Calculated properties

formula  space group  case  functional  volume [Å³ per atom]
BaMoS4  I41/a  +1.6% isotropic strain within the (001) plane  DFT (PBEsol)  27.7
Mg2GeSe4  Fd-3m  +1.5% isotropic strain within the (001) plane  mBEEF  23.4